GGA-PBEsol run on ζ-Cu₁₀Sn₃ in #176, Ni_Cu center (site 1 of 4), 1 of 20 replaced (remark: doubtful) finished: density of states within about 0.4 eV of the Fermi energy = 0.257 states/eV per atom
rev-vdW-DF2 run on hexagonal Cr₂N finished: density of states within about 0.4 eV of the Fermi energy = 1.091 states/eV per atom
r²SCAN run on Hf₃TaRu₂ intermetallic in #123, Ru_Ta⁰ center, 24-atom simulation cell finished: density of states within about 0.4 eV of the Fermi energy = 0.588 states/eV per atom
r²SCAN run on nickel zinc germanide Ni₁₂Zn₃Ge in #229 finished: density of states within about 0.4 eV of the Fermi energy = 0.777 states/eV per atom, spin polarisation of the electronic states near the Fermi level = -51.57 %, maximum local spin moment = 0.417 Bohr magnetons
r²SCAN run on Ni6CuGe in P-6m2, Fe substituting for Ni (site 1 of 2), 1 in 18 finished: density of states within about 0.4 eV of the Fermi energy = 0.870 states/eV per atom, spin polarisation of the electronic states near the Fermi level = -49.44 %, cell spin magnetic moment = 9.496 Bohr magnetons, maximum local spin moment = 3.042 Bohr magnetons
DFT-LDA run on Sr₃Ca₄Zn intermetallic in #123 finished: density of states within about 0.4 eV of the Fermi energy = 1.145 states/eV per atom
DFT-LDA run on Hf₈C₂N₃ in #12 finished: density of states within about 0.4 eV of the Fermi energy = 0.443 states/eV per atom
r2SCAN+D3(BJ)-ATM run on Ca₂ZnSn intermetallic in #123, Ca_Sn⁰ center, 32-atom simulation cell finished: density of states within about 0.4 eV of the Fermi energy = 0.404 states/eV per atom
DFT-LDA run on calcium ruthenium iridium silicide CaRuIrSi₂ in #119 finished: density of states within about 0.4 eV of the Fermi energy = 0.417 states/eV per atom
HSE12 run on strontium lanthanum copper antimonide SrLaCu₂Sb₂ in #164 finished: density of states within about 0.4 eV of the Fermi energy = 0.295 states/eV per atom
optB88-vdW run on Hf₂CSn in #166 finished: density of states within about 0.4 eV of the Fermi energy = 0.447 states/eV per atom
HSEsol run on chromium titanium tantalum carbide CrTiTaC₃ in #8, Va_Ta⁰ center (site 1 of 2), 24-atom simulation cell finished: density of states within about 0.4 eV of the Fermi energy = 0.233 states/eV per atom, spin polarisation of the electronic states near the Fermi level = -14.38 %, cell spin magnetic moment = 0.134 Bohr magnetons, maximum local spin moment = 1.755 Bohr magnetons
HSE run on Au2AgTe4 in C2/c, neutral Au interstitial, 28-atom cell finished: density of states within about 0.4 eV of the Fermi energy = 0.309 states/eV per atom
optB88-vdW+SOC run on Ce3CoAlS7 in P63 finished: density of states within about 0.4 eV of the Fermi energy = 1.629 states/eV per atom, maximum local spin moment = 1.392 Bohr magnetons, magnitude of the largest atomic orbital magnetic moment = 0.765 Bohr magnetons
HSE run on Hf₁₅Te₁₁Br in #8 finished: density of states within about 0.4 eV of the Fermi energy = 0.442 states/eV per atom
HSE run on Ti₂MnPt₂CuAl₂ in #115, Va_Cu⁰ center, 32-atom simulation cell finished: density of states within about 0.4 eV of the Fermi energy = 0.198 states/eV per atom
GGA-PBEsol run on zirconium niobium vanadium nitride ZrNbVN in #99 finished: density of states within about 0.4 eV of the Fermi energy = 0.817 states/eV per atom
DFT-LDA run on Ag3In in I4/mmm, Ga substituting for In, 20% Ga (remark: doubtful: the k-mesh, or the interpolation on it, may be too coarse) finished: density of states within about 0.4 eV of the Fermi energy = 0.284 states/eV per atom
r2SCAN+SOC run on titanium tungsten platinum silicide TiWPt₂Si₄ in #123, Ti_Pt⁰ center (next to 2 Pt, 8 Si and 4 W), 32-atom simulation cell finished: density of states within about 0.4 eV of the Fermi energy = 0.512 states/eV per atom
r2SCAN+D3(BJ) run on TaSn₃S₆Se₂ in #6 finished: density of states within about 0.4 eV of the Fermi energy = 0.167 states/eV per atom
r²SCAN run on Nb₂Mn₃Pt intermetallic in #166, Mn_Nb⁰ center, 24-atom simulation cell finished: density of states within about 0.4 eV of the Fermi energy = 0.980 states/eV per atom, spin polarisation of the electronic states near the Fermi level = -1.84 %, cell spin magnetic moment = 26.78 Bohr magnetons, maximum local spin moment = 3.893 Bohr magnetons
vdW-DF run on MgAg2Sn in P4/mmm finished: density of states within about 0.4 eV of the Fermi energy = 0.301 states/eV per atom
r²SCAN run on manganese nitride Mn₄N₃ in #139, Cu_Mn center (5-fold site), 1 of 20 replaced finished: density of states within about 0.4 eV of the Fermi energy = 0.345 states/eV per atom, spin polarisation of the electronic states near the Fermi level = -47.56 %, cell spin magnetic moment = 1.208 Bohr magnetons, maximum local spin moment = 3.506 Bohr magnetons
HSEsol run on zirconium tantalum silicide Zr₂Ta₃Si₄ in #14 finished: density of states within about 0.4 eV of the Fermi energy = 0.289 states/eV per atom